DFT results

At the rev-vdW-DF2//r²SCAN+rVV10 level, the reaction O-H* + GeH4 → O-GeH3* + H2 on amorphous SiO2 film surface with an areal OH density of 4.1/nm² (A = 1.45 nm² per cell) (remark: r2SCAN+rVV10 missed its lab check on barriers; one patch of a glass that a learned potential made; the slab has a lower form) shows an apparent barrier (transition state vs. separated reactants) of 1.29 eV.